Calculated properties

When H atom adsorbed on bare GaP(110) (coverage 0.80 per nm²) is calculated with r2SCAN+rVV10 (remark: the gap nearly closes, so it's sensitive to the cell and method), the length of the shortest adsorbate-to-surface H-P bond is 1.41 Å.